- rutile O2Sn [P4_2/mnm, tetragonal], In atom occupying a Sn lattice site, spin magnetic moments of 1 and 0 μB in charge states 0 and -1, respectively: DD-r²SCAN (remark: such values missed their lab check) effective phonon energy ħΩ in charge state 0, along the 0/-1 configuration coordinate 26 meV, Franck–Condon relaxation energy in charge state -1 after a vertical transition from charge state 0 1.36 eV, Huang–Rhys factor on the q = -1 potential energy surface, starting from the q = 0 structure 39, effective phonon energy ħΩ in charge state -1, along the 0/-1 configuration coordinate 30 meV, emission linewidth at 0 K for electron capture by the 0 charge state 0.53 eV